According to HSE06, AgNaSn2I6 (R3) has a mean atomic volume of 40.5 Å^3/atom.
According to HSE06, Ag3BiS4 (C2/m) has an electronic DOS in a window of about ±0.2 eV centered on the Fermi energy of 0.274 states/eV per atom.
At the r2SCAN level, MoIr4Al3 (P4/mmm) shows a mean atomic volume of 14.0 Å^3/atom.
At the HSE06 level, LaInSiGe (P3m1) shows an electronic DOS in a window of about ±0.4 eV centered on the Fermi energy of 0.268 states/eV per atom, a frequency of the highest optical mode at Γ in the computed cell of 298.5 cm⁻¹ and an alloy formation enthalpy from the P-3m1 parent compounds LaInSi2 and LaInGe2 of 5.569 meV/atom.
According to PBEsol, MgCrF6 (R-3) has a ΔH_f of -2.87 eV per atom.
At the HSE06 level, Ca2Ag (I4/mcm) shows a mean atomic volume of 32.2 Å^3/atom.
At the LDA level, CdBiP (I2_12_12_1) shows a ΔH_f of 0.07 eV per atom.
According to r2SCAN+rVV10, 2H-tin(IV) sulfide (+0.8% isotropic strain within the (10-10) plane) has a theoretical electronic band gap of 1.69 eV. Experimentally, SnS2 (P-3m1) has a band gap of 2.2 eV (n-type).